With DFT-r2SCAN, we obtain for the (0001) surface of Fe2Co2Ge [R-3m] (12.4 Å film) a vacuum work function of 4.03 eV.

With DFT-HSE06, we obtain for trigonal Hf1 Ru3 Zr2 [P-3m1] (remark: doubtful: it includes the strain energy of another functional's geometry) a formation energy per atom of -0.93 eV per atom.

With DFT-PBEsol, we obtain for the tetragonal Co1 Cu2 Pt1(100) surface [I-4m2] (film thickness 3.7 Å) a vacuum work function of 4.94 eV.

Calculations on the neutral molybdenum vacancy in trigonal Al3 Mo2 Zn9 [P-3m1] (calculated in a cell of 42 atoms) with DFT-r2SCAN yield an electronic density of states near the Fermi level (within about 0.4 eV) of 0.273 states/eV per atom.

With DFT-HSE06, we obtain for a neutral In-on-Sb antisite (next to 4 In) in In3Ga3As2Sb4 [Cm] (36-atom cell, from the pure elements) (remark: doubtful: it includes the strain energy of another functional's geometry) a formation energy of 1.79 eV.

With DFT (LDA), we obtain for Ge substituting for Al (8-fold site) in Ca3Ag2Al9 [C2/m] (1 in 18) (remark: doubtful: it includes the strain energy of another functional's geometry) a substitutional energy of 0.19 eV.

Calculations on bromine incorporated on the sulfur sublattice (site 1 of 2) in monoclinic Pb7 S3 Se4 [C2/m] (substituted fraction x = 1/9) with DFT-r2SCAN yield a lattice constant a of 7.524 Å, a length of lattice vector b of 4.315 Å, a c lattice constant of 24.81 Å, a ⟨dNN⟩ (dopant site, 6-fold coordination) of 3.229 Å and a lattice volume change on a per-atom basis of 1.324 %.

With M08-SO, we obtain for orthorhombic Cd7 Se1 Te7 Zn1 [Pmm2] (remark: doubtful) an Im(ñ) at 589 nm of 0.000 and an Im(ñ) at 193 nm of 2.495.

With DFT-HSE06, we obtain for a (001)-oriented slab of Ag2 Pd3 Pt1 (about 8 Å thick, orientation given in the ordered crystal's axes, with copper in place of the outermost silver) a vacuum work function of 4.96 eV.

With rev-vdW-DF2, we obtain for tetragonal Cr1 Pd2 V5 [P-4m2] (remark: doubtful) a calculated energy band gap of 0.00 eV.

Calculations on monoclinic Cu1 Mg2 Si4 Sr2 Zn3 [Cm] with DFT-r2SCAN yield a mean atomic volume of 19.6 Å³ per atom.

With rMS-RPBEl, we obtain for rhombohedral Al9 Co4 Ni2 [R3] (remark: doubtful: it includes the strain energy of another functional's geometry) a formation energy per atom of -0.48 eV per atom.

Calculations on the tetragonal Fe2 Mn1 Ni3(101) surface [P4/mmm] (film thickness 7.2 Å) with SCAN+rVV10 (remark: doubtful: it includes the strain energy of another functional's geometry) yield a surface formation energy of 2.66 J/m².

With DFT-r2SCAN, we obtain for the tetragonal Mg1 Rh5 Ti4(110) surface [P4/mmm] (film thickness 6.6 Å) an average nearest-neighbor distance of 2.559 Å, a geometric slab thickness excluding atomic radii of 4.801 Å and a smallest interatomic separation of 2.435 Å.

Calculations on the neutral gold vacancy (site 2 of 4) in orthorhombic Au6 Cu1 V1 [Pmmm] (calculated in a cell of 32 atoms) with DFT-r2SCAN yield an electronic density of states near the Fermi level (within about 0.4 eV) of 0.528 states/eV per atom, a total magnetic moment per cell of 0.000 μ_B and a largest on-site spin moment of 2.748 μ_B.

Calculations on Mn2CuGe [P4/mmm] with DFT-r2SCAN yield an electronic density of states near the Fermi level (within about 0.4 eV) of 0.651 states/eV per atom, a spin polarisation in the vicinity of the Fermi level of -32.66 % and a largest on-site spin moment of 3.341 μ_B.

Calculations on manganese incorporated on the silver sublattice (site 1 of 3) in tetragonal Ag6 Nb1 Ta1 Te8 [P-4m2] (substituted fraction x = 1/12) with DFT-HSE06 (remark: doubtful) yield a calculated largest energy gap near the Fermi level of 0.586 eV and a calculated E_gap (HOMO-LUMO) of 0.586 eV.

With r²SCAN+rVV10, we obtain for nickel incorporated on the copper sublattice (next to 4 Cu, 2 Ge and 6 Zn) in monoclinic Cu6 Ge1 Zn5 [P2/m] (substituted fraction x = 1/12) a substitutional energy of -0.43 eV.

Calculations on the neutral germanium vacancy (site 4 of 6) in monoclinic Ge6 Se3 Sn1 Te4 [Cm] (42-atom cell, chemical potentials of the pure elements) with rVV10 (remark: doubtful) yield a formation energy of 1.02 eV.

Calculations on La substituting for Y (9-fold site) in Y2I3 [C2/m] (1 in 12) with rVV10 yield a calculated largest energy gap near the Fermi level of 0.476 eV and a calculated E_gap (HOMO-LUMO) of 0.476 eV.

With DFT-HSE06, we obtain for cadmium incorporated on the titanium sublattice in triclinic Mn1 Se4 Ti1 V1 [P1] (substituted fraction x = 1/4) a substitutional energy of 2.93 eV.

With DFT-r2SCAN, we obtain for the orthorhombic Cu1 F3 Na1(001) surface [Pnma] (film thickness 8.1 Å) (remark: doubtful: the cells may differ in a second way, such as a distortion that only some of them made, so their differences needn't come from the stated change) a surface formation energy of 0.41 J/m².

Calculations on gallium incorporated on the aluminum sublattice in rhombohedral Al1 Ba2 Zn1 [R3m] (substituted fraction x = 1/7) with r²SCAN+D3(BJ)-ATM yield an electronic density of states near the Fermi level (within about 0.4 eV) of 0.960 states/eV per atom.

With DFT (LDA), we obtain for the monoclinic Ir3 Se2 Te4(110) surface [C2/m] (film thickness 3.9 Å) a vacuum work function of 4.83 eV.

With DFT-HSE06, we obtain for the tetragonal Cr1 Mn3 V4(110) surface [P4/mmm] (film thickness 8.0 Å) a calculated energy band gap of 0.00 eV.

Calculations on aluminum incorporated on the cobalt sublattice in tetragonal Co2 Ir1 Ni1 [P4/mmm] (substituted fraction x = 1/16) with DFT-r2SCAN yield a substitutional energy of -1.39 eV.

Calculations on the monoclinic Se3 V2(010) surface [Cm] (film thickness 5.2 Å) with DFT-PBEsol yield a vacuum work function of 4.80 eV.

With DFT-HSE06, we obtain for a neutral Al vacancy (next to 8 Al and 4 Ga) in Ga5Al7 [C2/m] (36-atom cell) an electronic density of states near the Fermi level (within about 0.4 eV) of 0.331 states/eV per atom.

Calculations on an ultrathin sheet of orthorhombic Cl1 I2 In1 Pb1 [Cmcm] (3-layer stack) with DFT-PBEsol yield a calculated smallest direct gap of 2.237 eV.

Calculations on the neutral calcium vacancy in tetragonal Ca1 Ga1 Ge1 Rh2 [I4mm] (calculated in a cell of 25 atoms) with DFT-r2SCAN yield a mean outward relaxation of the nearest neighbours around the defect of -0.001 Å and a largest displacement of a host atom of 0.054 Å.

Calculations on tungsten incorporated on the zirconium sublattice in hexagonal ordered Hf0.5Zr0.5N [P-6m2] (substituted fraction x = 1/9) with DFT-r2SCAN yield an electronic density of states near the Fermi level (within about 0.4 eV) of 0.262 states/eV per atom.

Calculations on monoclinic As1 In6 N2 P1 Sb2 [Cm] with DFT-HSE06 yield an electronic density of states near the Fermi level (within about 0.4 eV) of 0.132 states/eV per atom and a mixing energy relative to In3NAsSb and In3NPSb in the P3m1 structure of 0.488 meV atom⁻¹.